DFT results

With DFT-r2SCAN, we obtain for cubic YbCo2 [Fd-3m] a plasma frequency of 3.49 eV, a rms Fermi velocity of 2.60 ×10⁵ m/s, a resistivity times mean free path of 14.0 ×10⁻¹⁶ Ω m² and a spin polarisation of current of 49 %.